Computed values

Within transition-state theory on r²SCAN+rVV10 with RPBE's prefactor, an isolated Hf adatom at the A step of stepped Co(0001) (square microfacet) (remark: this method missed its lab check on barriers) is found to have a terrace diffusion hop rate per path at 25 °C of 6.7e+09 s⁻¹, a terrace diffusion hop rate per path at 100 °C of 2e+10 s⁻¹ and a terrace diffusion hop rate per path at 250 °C of 6.9e+10 s⁻¹.
Within transition-state theory on r²SCAN+rVV10 with PBEsol's prefactor, one adsorbed silver atom at a step with a triangular microfacet (B type) on the (0001) surface of hafnium (remark: this method missed its lab check on barriers; the slab's magnetism may be an artefact; only a scale, as the barrier is under 3 kT) is found to have a terrace diffusion hop rate per path at 250 °C of 7.9e+10 s⁻¹ and a terrace diffusion hop rate per path at 400 °C of 1.5e+11 s⁻¹.
an isolated Sn adatom at the A step of stepped Ru(0001) (square microfacet) was studied in transition-state theory on RPBE with PBEsol's prefactor (remark: the same calculation in r2SCAN+rVV10 missed its lab check on barriers; only a scale, as the barrier is under 3 kT), where its terrace diffusion hop rate per path at 250 °C equals 1.1e+11 s⁻¹ and its terrace diffusion hop rate per path at 400 °C equals 1.9e+11 s⁻¹.
Within transition-state theory on r²SCAN+rVV10 with PBEsol's prefactor, an isolated Pd adatom at the A step of stepped Ti(0001) (square microfacet) (remark: this method missed its lab check on barriers) is found to have a terrace diffusion hop rate per path at 25 °C of 5.3e+09 s⁻¹, a terrace diffusion hop rate per path at 100 °C of 1.8e+10 s⁻¹ and a terrace diffusion hop rate per path at 250 °C of 7.1e+10 s⁻¹.
a single Zr adatom at a B step (with a triangular microfacet) of Pd(111) was studied in transition-state theory on PBEsol (remark: the same calculation in r2SCAN+rVV10 missed its lab check on barriers; the adatom is metastable, as it's lower once it enters or rearranges the surface; the program warned about an electronic state), where its terrace diffusion hop rate per path at 25 °C equals 3e+10 s⁻¹ and its terrace diffusion hop rate per path at 100 °C equals 7.6e+10 s⁻¹.
an isolated In adatom at the A step of stepped Rh(111) (square microfacet) was studied in transition-state theory on PBEsol (remark: the same calculation in r2SCAN+rVV10 missed its lab check on barriers), where its terrace diffusion hop rate per path at 25 °C equals 5e+10 s⁻¹.